Computed values

Task: estimate the DFT-r2SCAN result for a substitutional Cd impurity at the Co site in B2 FeCo in Pm-3m (1 in 16).
Answer: D(E) averaged from about 0.4 eV below to about 0.4 eV above EF 0.438 states/eV per atom, spin polarization near the Fermi level -41.81 %, total magnetization of the cell 75.36 μ_B and highest spin magnetic moment among all atomic sites 3.110 μ_B

Task: estimate the DFT-r2SCAN result for a substitutional N impurity at the C site (next to 3 Hf and 3 W) in NbWHfC3 in P3m1 (8.33% N).
Answer: D(E) averaged from about 0.4 eV below to about 0.4 eV above EF 0.308 states/eV per atom

Task: estimate the DFT-HSE06 result for the (001) AlV4Se8 surface in F-43m (10.1 Å film).
Answer: EA 4.85 eV

Task: estimate the HISS result for the (10-10) surface of La2Fe3 in P-3m1 (10.5 Å film) (remark: doubtful).
Answer: workfunction 2.99 eV